{"formula": "aqueous conversion of [Co(C7H5O2)(H2O)5]⁺ (octahedral, quartet, ligand bound by 1 carboxyl O) to [Co(C7H5O2)(H2O)4]⁺ (octahedral, quartet, ligand bound by 2 carboxyl O)", "case": "balanced by liquid water; ligand, in any protonation state: benzoate", "xc": "LC-ωPBE-D3(BJ)/SMD//B3LYP-D4 with no outer waters", "remark": "not checked against measurements", "standard Gibbs free energy change at 25 °C [kJ/mol]": -6.6}
{"formula": "the aqueous conversion of [Zr(C2H5O2)(OH)(H2O)5]²⁺ (capped octahedral, singlet, ligand bound by 1 alcohol O, protonated at alcohol O) to [Zr(C2H5O2)(OH)(H2O)6]²⁺ (square antiprismatic, singlet, ligand bound by 1 alcohol O, protonated at alcohol O)", "case": "balanced by liquid water; ligand, in any protonation state: ethylene glycol", "xc": "ωB97M-V/SMD//B3LYP-D4 with 12 explicit outer waters and a learned potential's vibrations", "remark": "not checked against measurements; unsure by about 10 kJ/mol", "standard Gibbs free energy change at 25 °C [kJ/mol]": 30.0}